{"compound": "V_C near the interface of SiO₂ on the polar faces of 4H-SiC", "system": "z = 0.6 Å on the 4H-SiC side of interface 2 (C-face (0001̄) 4H-SiC against SiO₂), bonded to 4 Si atoms", "method": "TASK", "remark": "one site in one model; the same calculation in HSE06 missed its lab check", "defect level (0/-1) above EV of 4H-SiC [eV]": 2.76, "defect level (-1/-2) above EV of 4H-SiC [eV]": 2.85}